Calculated properties

| Compound | Space group | Case | Theory | Remark | Result |
|---|---|---|---|---|---|
| HfZr3C4 | P4/mmm | +0.5% biaxial strain in the (001) plane | PBEsol | - | volume 12.7 Å³/atom |
| ordered Sn₀.₂₅Si₀.₇₅O₂ | P3, #143 | - | LDA | doubtful | hole mass (harmonic mean over directions) 2.342 m_e |
| lanthanum stannate | Fd3̄m, #227 | (001) plane strained biaxially by -3% | PBEsol | - | density 7.038 g/cm³; mean distance to the nearest neighbour 2.123 Å; shortest distance from La to its first shell of neighbours 2.292 Å; longest distance from La to its first shell of neighbours 2.602 Å; strain normal to the (001) plane 2.735 % |
| PtPd₃Ge₂Si₂ | Pm, #6 | - | LDA | - | density of states within about 0.2 eV of the Fermi level 0.249 states/eV per atom |